Simulation summary

Q: What does DFT-PBEsol give for the (11-20) surface of LaY2 (P-6m2) (7.2 Å film)?
A: The E_surf is 1.00 J/m2.

Q: What does r2SCAN+D3(BJ) give for the tetragonal Al1 Ga1 N2 (100) surface (P4̄m2) (4.7 Å film)?
A: The E_surf is 2.59 J/m2.

Task: estimate the DFT-PBEsol result for the orthorhombic Co1 Ge1 Ni1 Si1 (010) surface (Pmc2₁) (5.8 Å film).
Answer: E_surf 2.42 J/m2

Q: What does DFT-PBE give for the tetragonal N2 Sc1 Y1 (110) surface (P4/mmm) (11.8 Å film)?
A: The E_surf is 0.91 J/m2.

Q: What does DFT-r2SCAN give for the cubic Pd (001) surface (Fm3̄m) (9.8 Å film)?
A: The E_surf is 1.76 J/m2.
In experiments on Pd (fcc, Fm-3m), the mean surface energy is 2.1 J/m².

Task: estimate the DFT-PBE result for the (100) surface of rutile TiO2 (P42/mnm) (9.2 Å film) (remark: doubtful: it includes the strain energy of another functional's geometry).
Answer: E_surf 0.59 J/m2
As measured, TiO2 (rutile, P42/mnm) has a mean surface energy of 2.2 J/m² (calorimetry).

Task: estimate the PET-OMat-S (machine-learned potential) result for the (100) surface of TiFeB2 (Pmn21) (4.5 Å film) (remark: not the ground state).
Answer: E_surf 3.06 J/m2

Task: estimate the PET-OMat-S (machine-learned potential) result for the (101̄0) facet of breithauptite (NiSb) (P6₃/mmc) (10.3 Å film).
Answer: E_surf 0.89 J/m2